Simulation summary

compound	space group	theory	remark	formation enthalpy [eV per atom]
GaH3	Immm	r2SCAN+D3(BJ)	-	0.29
CdGeO4SnZn	Pm	PBEsol	-	-1.20
Au3Pt	P4/mmm	PBEsol	-	0.03
Cu2La2Sn	Cmmm	HSE06	-	-0.49
Sr3CaMg2	P4/mmm	AM05	-	-0.02
Cu4Pd3Zn	Im-3m	HSE06	-	-0.25
AlAs4Ga3	Pm	PBEsol	-	-0.33
GaInTe3	P2_1/m	r2SCAN+rVV10	-	-0.30
Ni2O5S7Ta4	Amm2	r2SCAN	-	-1.50
H6IrNaSr	F-43m	SevenNet-l3i5 (machine-learned potential)	-	-0.52
AgCuTi2	P4mm	r2SCAN+SOC	-	-0.08
AlBGaP3	Imm2	rSCAN	doubtful: it includes the strain energy of another functional's geometry	-0.37